DFT results

| formula | case | theory | remark | result |
|---|---|---|---|---|
| free-standing HfO2 slab (parent phase: polar orthorhombic Pca21, orientation: (001), cation layers: 6) | polar direction [001], H2O taken up on top and bottom (3 each per 26 Å² cell), faces identified by the polarization of the freshly cut slab | r2SCAN+rVV10 | not checked against measurements; the film left that phase as it relaxed, and what it became depends on the search | (d_1,2 − d_bulk)/d_bulk for cation planes numbered from the +P face -8.9 %; (d_2,3 − d_bulk)/d_bulk for cation planes numbered from the +P face 11.9 %; (d_3,4 − d_bulk)/d_bulk for cation planes numbered from the +P face -8.8 %; (d_4,5 − d_bulk)/d_bulk for cation planes numbered from the +P face 12.0 %; (d_5,6 − d_bulk)/d_bulk for cation planes numbered from the +P face -8.4 % |
| a free-standing (111) film of 8 cation layers cut from polar orthorhombic (Pca21) ZrO2 | polar axis c, with 4 H2O taken up on each face and 1 × (H⁺ taken off on the positive face and H⁺ added on the negative face) per 46 Å² cell | r2SCAN+rVV10 | not checked against measurements | (d_1,2 − d_bulk)/d_bulk for cation planes numbered from the +P face -0.6 %; (d_2,3 − d_bulk)/d_bulk for cation planes numbered from the +P face -0.3 %; (d_3,4 − d_bulk)/d_bulk for cation planes numbered from the +P face -0.1 %; (d_4,5 − d_bulk)/d_bulk for cation planes numbered from the +P face 0.0 %; (d_5,6 − d_bulk)/d_bulk for cation planes numbered from the +P face 0.0 %; (d_6,7 − d_bulk)/d_bulk for cation planes numbered from the +P face -0.1 % |
| unsupported (110) thin film of fluorite-structured CeO2 (Fm-3m) with 8 cation layers | H2O adsorbed on both faces, 6 per 42 Å² on each | r2SCAN+rVV10 | not checked against measurements | Δd_1,2/d_bulk (cation layers counted from the surface, average of both surfaces) 2.8 %; Δd_2,3/d_bulk (cation layers counted from the surface, average of both surfaces) -1.5 %; Δd_3,4/d_bulk (cation layers counted from the surface, average of both surfaces) 0.8 %; Δd_4,5/d_bulk (cation layers counted from the surface, average of both surfaces) -0.5 % |
| a free-standing (101) film of 5 cation layers cut from tetragonal (P42/nmc) Hf0.5Zr0.5O2 | indexed on a 3.6 × 3.6 × 5.2 Å cell, Hf and Zr in alternate planes, at -3% biaxial strain, bare | r2SCAN+rVV10 | this method missed its lab check | (d_1,2 − d_bulk)/d_bulk for cation planes numbered from the +P face -6.1 %; (d_2,3 − d_bulk)/d_bulk for cation planes numbered from the +P face -5.5 %; (d_3,4 − d_bulk)/d_bulk for cation planes numbered from the +P face -5.7 %; (d_4,5 − d_bulk)/d_bulk for cation planes numbered from the +P face -7.7 % |